{"compound": "a-InGaZnO₄ (cooling rate 270 K/ps)", "system": "Ga atom (bonded to 4 O at 1.80 to 1.89 Å) (the lower in coupling of 2 such), melt-quench model no. 2, without defects", "method": "HSE06 on r²SCAN geometries", "remark": "such values missed their lab check; a learned potential made the glass", "⁷¹Ga quadrupole coupling C_Q (eQV_zz/h) [MHz]": 16.3}